Calculated properties

crystal & symmetry & system & method & volume per atom [Å^3/atom] \\
\hline
MgCdZn2Te4 & Cm & (001) plane strained biaxially by -1.5% & DFT-LDA & 29.7 \\